{"formula": "a-InGaZnO4 (low density, 5.24 g/cc)", "case": "In atom (neighbours O at 2.08, 2.09, 2.21, 2.23, 2.29 and 2.56 Å; nearest metal Zn at 2.84 Å; 5.76 Å from the defect) at an O vacancy (charge +1; the missing O was bonded to 1 In, 1 Ga and 1 Zn; nearest metals In at 2.3 Å, Zn at 2.6 Å, Zn at 2.8 Å, Ga at 2.9 Å and In at 3.1 Å)", "xc": "HSE06 on r2SCAN geometries", "remark": "not checked against measurements; a learned potential made the glass; it may ionize in a larger cell; this method's Ga and In couplings were 30 to 70% too small in two measured radicals; the isotropic part lacks core polarization; this form is never the stable one in HSE06", "¹¹⁵In hyperfine tensor average (Axx + Ayy + Azz)/3 [MHz]": 78.5, "A_min(¹¹⁵In) (hyperfine principal value of smallest magnitude) [MHz]": 78.0, "intermediate-magnitude principal value of the ¹¹⁵In hyperfine tensor [MHz]": 78.0, "¹¹⁵In A-tensor principal value (largest by absolute value) [MHz]": 79.6}